{"formula": "SnAg4Pd (010) surface", "sg": "C2/m", "case": "film thickness 6.4 Å", "xc": "HSE12s", "WF [eV]": 4.2}
{"formula": "GaPtNb6 (100) surface", "sg": "I4/mmm", "case": "film thickness 4.8 Å", "xc": "DFT (PBEsol)", "theoretical VBM–CBM gap [eV]": 0.0}
{"formula": "SnV (10-10) surface", "sg": "P6/mmm", "case": "film thickness 12.5 Å", "xc": "HISS", "remark": "doubtful: it includes the strain energy of another functional's geometry", "surface energy [J m-2]": 1.8}
{"formula": "D03 AlFe3", "case": "substitutional platinum on the iron site (Pt_Fe) (next to 4 Al and 4 Fe), x_Pt = 4.17%", "xc": "r2SCAN meta-GGA", "density of states within about 0.4 eV of the Fermi energy [states/eV per atom]": 0.688, "spin polarisation in the vicinity of the Fermi level [%]": -50.11, "total magnetic moment per cell [μB]": 57.17, "largest on-site spin moment [μB]": 2.770}
{"formula": "Ti2MgO4", "sg": "Cmcm", "xc": "r2SCAN meta-GGA", "crystal density [g/cm3]": 4.478, "mean distance to the closest neighbouring atom [angstrom]": 2.026, "cell length a [angstrom]": 2.879, "length of lattice vector b [angstrom]": 9.563, "c lattice constant [angstrom]": 9.915, "average distance from Mg to its 6 nearest neighbors [angstrom]": 2.154, "expt.": "Ti2MgO4 (spinel, Fd-3m): density = 4.05 g/cm³ (pycnometry)"}
{"formula": "Ag4Zr (110) surface", "sg": "I4/m", "case": "film thickness 13.9 Å", "xc": "r2SCAN meta-GGA", "WF [eV]": 4.4}
{"formula": "GaNiHf (10-10) surface", "sg": "P-62m", "case": "film thickness 11.8 Å", "xc": "optB88-vdW", "remark": "doubtful: it includes the strain energy of another functional's geometry", "surface energy [J m-2]": 2.3}
{"formula": "Al3Co3NbTa", "sg": "P4mm", "case": "neutral tantalum on the niobium site (Ta_Nb), 32-atom supercell", "xc": "WC", "density of states within about 0.4 eV of the Fermi energy [states/eV per atom]": 0.896, "spin polarisation in the vicinity of the Fermi level [%]": 1.02, "total magnetic moment per cell [μB]": 4.55, "largest on-site spin moment [μB]": 0.442}
{"formula": "AgAuPdSc (100) surface", "sg": "I-4m2", "case": "film thickness 4.0 Å", "xc": "r2SCAN meta-GGA", "surface energy [J m-2]": 1.3}
{"formula": "AlYGeO5", "sg": "Pbam", "case": "substitutional cadmium on the aluminum site (Cd_Al), on 1 of 4 sublattice sites", "xc": "DFT (PBEsol)", "substitution energy [eV]": 8.0}
{"formula": "AlW5Ta6", "sg": "C2/m", "case": "neutral tantalum vacancy (V_Ta) (next to 1 Al, 6 Ta and 7 W), 24-atom supercell", "xc": "rMS-RPBEl", "density of states within about 0.4 eV of the Fermi energy [states/eV per atom]": 0.774}
{"formula": "Ta4HfSi3 (101) surface", "sg": "I4/mcm", "case": "film thickness 6.8 Å", "xc": "HISS", "remark": "doubtful: it includes the strain energy of another functional's geometry", "surface energy [J m-2]": 2.2}
{"formula": "Ca2IrPdN2", "sg": "Pmmm", "xc": "r2SCAN meta-GGA", "cell length a [angstrom]": 3.703, "length of lattice vector b [angstrom]": 3.850, "c lattice constant [angstrom]": 7.043, "crystal density [g/cm3]": 6.728, "mean distance to the closest neighbouring atom [angstrom]": 2.105, "average distance from Pd to its 2 nearest neighbors [angstrom]": 1.925}
{"formula": "Ta13W3", "sg": "Amm2", "case": "neutral Ta vacancy (site 3 of 7), 32-atom cell", "xc": "r2SCAN meta-GGA", "maximum host-atom displacement [angstrom]": 0.160}
{"formula": "CaBaLi2P2", "sg": "P-3m1", "case": "neutral phosphorus vacancy (V_P), 54-atom supercell", "xc": "r2SCAN meta-GGA", "mean radial displacement of the defect's first coordination shell (positive outward) [angstrom]": 0.075, "maximum host-atom displacement [angstrom]": 0.167}
{"formula": "Cu2Pt9Ta", "sg": "P4/mmm", "case": "substitutional molybdenum on the tantalum site (Mo_Ta), on 1 of 4 sublattice sites", "xc": "HSE06 hybrid DFT", "density of states within about 0.4 eV of the Fermi energy [states/eV per atom]": 0.641}